tetragonal Y₆Cu₂ZnAg₃ (space group I4mm) by SevenNet-l3i5 (machine-learned potential) => volume 23.0 Å³/atom
tetragonal Sc₄NbGa₃ (space group I4/mmm) by r²SCAN => density 5.235 g/cm³, mean distance to the nearest neighbour 2.864 Å, lattice constant a 4.702 Å, lattice constant c 13.83 Å, mean distance from the Sc site to its 14 nearest neighbours 3.112 Å